First-principles data

## amorphous InGaZnO4 (cooled at 270 K/ps), O atom (bonded to 2 In and 1 Zn at 1.91 to 2.16 Å), defect-free, quenched sample 5
DFT-r2SCAN results
remark: such values missed their lab check; a learned potential made the glass
nuclear quadrupole coupling constant C_Q of ¹⁷O: 2.19 MHz
asymmetry parameter η of the electric field gradient tensor: 0.87